Computed values

According to DFT-HSE06, La substituting for Ba in Ba4Ca5 (space group I4/mmm) (1 in 12) has a DOS within ~0.4 eV of E_F of 1.232 states/eV per atom.
According to DFT (LDA), Mg3Y3AuAgCu (space group P3) has a DOS within ~0.4 eV of E_F of 0.813 states/eV per atom.
At the DFT (LDA) level, a neutral Zn vacancy defect (v(Zn)) (site 3 of 3) in GaZn5Mn2 (space group Pbam) (32-atom cell) shows a DOS within ~0.4 eV of E_F of 0.540 states/eV per atom, a spin polarization near E_F of -19.50 %, a net spin magnetisation per cell of 20.65 μ_B and a largest single-site spin moment (m_max) of 2.892 μ_B.
According to r2SCAN+SOC, neutral antisite Au on the Ga sublattice (Au(Ga)) in Ga3AuPd2Mg3 (space group P-62m) (27-atom cell) has a DOS within ~0.4 eV of E_F of 0.312 states/eV per atom.